With MACE-MPA-0 (machine-learned potential), we obtain for Co2Ni2GeSi3 [#6] (-2% uniaxial strain along [001]) an energy difference ΔE with respect to the unstrained lattice of 2.041 meV atom⁻¹ and a uniaxial stress (tension positive) of -2.560 GPa.

With PBE, we obtain for SiGe [Pmma] (+2.4% uniaxial strain along [001]) an energy difference ΔE with respect to the unstrained lattice of 4.067 meV atom⁻¹ and a uniaxial stress (tension positive) of 2.568 GPa.

With r2SCAN+D3(BJ), we obtain for SnGeS2Se2 [#6] (+2.4% uniaxial strain along [001]) an energy difference ΔE with respect to the unstrained lattice of 4.801 meV atom⁻¹ and a uniaxial stress (tension positive) of 2.749 GPa.

Calculations on rhombohedral perovskite CsGeCl3 (-0.75% uniaxial strain along [1-100]) with PBE yield an energy difference ΔE with respect to the unstrained lattice of 0.113 meV atom⁻¹ and a uniaxial stress (tension positive) of -0.098 GPa.

With PBE, we obtain for FeCo2Pd [#99] (+3.6% biaxial strain in the (110) plane, other dimensions held) (remark: doubtful) an energy difference ΔE with respect to the unstrained lattice of 34.82 meV atom⁻¹.

Calculations on ZnSiO3 [C2/m] (-1.5% uniaxial strain along [010]) with rigid-ion Morse (force field) (remark: doubtful: it relaxed to a cell whose proportions differ from the given one's by over 8%) yield an energy difference ΔE with respect to the unstrained lattice of 1.412 meV atom⁻¹ and a uniaxial stress (tension positive) of -2.882 GPa.

With PBE, we obtain for pre-perovskite PbTiO3 (-1.5% biaxial strain in the (110) plane) an energy difference ΔE with respect to the unstrained lattice of 3.491 meV atom⁻¹ and an average in-plane normal stress (+ tensile, − compressive) of -2.513 GPa.

Calculations on CuAl3 [#166] (+1.5% biaxial strain in the (11-20) plane) with EAM (force field) yield an energy difference ΔE with respect to the unstrained lattice of 4.251 meV atom⁻¹ and an average in-plane normal stress (+ tensile, − compressive) of 3.146 GPa.

Calculations on MgZn3O4 [P-43m] (-1.5% uniaxial strain along [001]) with PET-MAD-S 1.6+D3(BJ) (machine-learned potential) yield an energy difference ΔE with respect to the unstrained lattice of 0.385 meV atom⁻¹ and a uniaxial stress (tension positive) of -0.694 GPa.

Calculations on Sn2SeTe [P4/mmm] (+1.5% biaxial strain in the (100) plane) with r2SCAN yield an energy difference ΔE with respect to the unstrained lattice of 3.724 meV atom⁻¹ and an average in-plane normal stress (+ tensile, − compressive) of 1.251 GPa.

With PET-OMat-S+D3(BJ) (machine-learned potential), we obtain for GaAlO3 [#161] (-1.5% biaxial strain in the (0001) plane) an energy difference ΔE with respect to the unstrained lattice of 6.541 meV atom⁻¹ and an average in-plane normal stress (+ tensile, − compressive) of -7.788 GPa.

Calculations on CdZn2S2Te [#156] (-0.5% biaxial strain in the (11-20) plane) with PET-OMat-S (machine-learned potential) yield an energy difference ΔE with respect to the unstrained lattice of 0.348 meV atom⁻¹ and an average in-plane normal stress (+ tensile, − compressive) of -0.452 GPa.

Calculations on Si2GeO6 [#21] (-2% biaxial strain in the (100) plane) with rigid-ion Morse (force field) yield an energy difference ΔE with respect to the unstrained lattice of 7.057 meV atom⁻¹ and an average in-plane normal stress (+ tensile, − compressive) of -3.773 GPa.

With PET-OMat-S (machine-learned potential), we obtain for VMo3N4 [#164] (+2% biaxial strain in the (0001) plane) an energy difference ΔE with respect to the unstrained lattice of 15.94 meV atom⁻¹ and an average in-plane normal stress (+ tensile, − compressive) of 12.58 GPa.

Calculations on MnCoNi6 [#123] (+0.8% biaxial strain in the (001) plane) with SevenNet-0 (machine-learned potential) yield an energy difference ΔE with respect to the unstrained lattice of 0.805 meV atom⁻¹ and an average in-plane normal stress (+ tensile, − compressive) of 1.454 GPa.

Calculations on Ba3TaTi2O9 [#123] (+1.12% shear strain between [100] and [001]) with r2SCAN yield an energy difference ΔE with respect to the unstrained lattice of 0.586 meV atom⁻¹ and a stress in shear of 1.259 GPa.

With rSCAN, we obtain for 2H-ZnSe (-0.75% biaxial strain in the (0001) plane) an energy difference ΔE with respect to the unstrained lattice of 1.403 meV atom⁻¹ and an average in-plane normal stress (+ tensile, − compressive) of -1.066 GPa.

With PET-OMat-S (machine-learned potential), we obtain for TaNbN2 [P-6m2] (+1.5% uniaxial strain along [11-20]) an energy difference ΔE with respect to the unstrained lattice of 3.951 meV atom⁻¹ and a uniaxial stress (tension positive) of 7.652 GPa.

With GFN1-xTB (tight binding), we obtain for ScGaAl2P4 [#123] (+1% biaxial strain in the (001) plane) an energy difference ΔE with respect to the unstrained lattice of 1.974 meV atom⁻¹ and an average in-plane normal stress (+ tensile, − compressive) of 1.808 GPa.

Calculations on LiAgF4 [#14] (+3% uniaxial strain along [100]) with r2SCAN yield an energy difference ΔE with respect to the unstrained lattice of 2.068 meV atom⁻¹ and a uniaxial stress (tension positive) of 1.706 GPa.

With LDA, we obtain for TiVP2 [#44] (+2.4% biaxial strain in the (010) plane) an energy difference ΔE with respect to the unstrained lattice of 11.12 meV atom⁻¹ and an average in-plane normal stress (+ tensile, − compressive) of 5.332 GPa.

With SevenNet-l3i5 (machine-learned potential), we obtain for LiFeS2O8 [#12] (-0.75% biaxial strain in the (100) plane) an energy difference ΔE with respect to the unstrained lattice of 0.369 meV atom⁻¹ and an average in-plane normal stress (+ tensile, − compressive) of -0.659 GPa.

Calculations on WMoS3Se [#8] (+1.5% biaxial strain in the (100) plane) with SevenNet-0+D3(BJ) (machine-learned potential) yield an energy difference ΔE with respect to the unstrained lattice of 6.291 meV atom⁻¹ and an average in-plane normal stress (+ tensile, − compressive) of 3.693 GPa.

Calculations on nitratine (NaNO3) [#167] (+1.5% biaxial strain in the (0001) plane) with PBEsol yield an energy difference ΔE with respect to the unstrained lattice of 0.793 meV atom⁻¹ and an average in-plane normal stress (+ tensile, − compressive) of 0.925 GPa.

Calculations on Ga6P5As [#156] (-1% biaxial strain in the (0001) plane) with PBE+D3 yield an energy difference ΔE with respect to the unstrained lattice of 2.610 meV atom⁻¹ and an average in-plane normal stress (+ tensile, − compressive) of -1.933 GPa.

Calculations on fluorite-type CoSi2 [Fm-3m] (-3% biaxial strain in the (001) plane) with GFN1-xTB (tight binding) yield an energy difference ΔE with respect to the unstrained lattice of 11.23 meV atom⁻¹ and an average in-plane normal stress (+ tensile, − compressive) of -4.038 GPa.

Calculations on kyawthuite (BiSbO4) [C2/c] (+1% biaxial strain in the (001) plane) with PBEsol yield an energy difference ΔE with respect to the unstrained lattice of 1.671 meV atom⁻¹ and an average in-plane normal stress (+ tensile, − compressive) of 2.208 GPa.

Calculations on NiAs-type MgTe (-1% biaxial strain in the (10-10) plane) with SevenNet-l3i5+D3(BJ) (machine-learned potential) yield an energy difference ΔE with respect to the unstrained lattice of 1.273 meV atom⁻¹ and an average in-plane normal stress (+ tensile, − compressive) of -0.810 GPa.

Calculations on MgCuPCl [#25] (+1.5% uniaxial strain along [100], other dimensions held) with SevenNet-0 (machine-learned potential) yield an energy difference ΔE with respect to the unstrained lattice of 0.407 meV atom⁻¹ and a uniaxial stress (tension positive) of 0.383 GPa.

With MACE-MPA-0 (machine-learned potential), we obtain for RuCuAl2 [#67] (+2.4% uniaxial strain along [100], other dimensions held) an energy difference ΔE with respect to the unstrained lattice of 7.650 meV atom⁻¹ and a uniaxial stress (tension positive) of 7.231 GPa.

With PBEsol, we obtain for Fe2Co3PtNi6 [#6] (-2% biaxial strain in the (010) plane) (remark: doubtful) an energy difference ΔE with respect to the unstrained lattice of 7.891 meV atom⁻¹.

Calculations on zinc-blende GaAs [F-43m] (-2.4% biaxial strain in the (001) plane, other dimensions held) with GFN1-xTB (tight binding) yield an energy difference ΔE with respect to the unstrained lattice of 11.11 meV atom⁻¹ and an average in-plane normal stress (+ tensile, − compressive) of -3.324 GPa.